{"compound": "Mg₃Fe₃O₈", "space_group": "R-3m", "method": "r2SCAN+U", "real part of the dielectric constant at a wavelength of 633 nm": 3.4, "imaginary part of the dielectric constant at a wavelength of 633 nm": 1.4}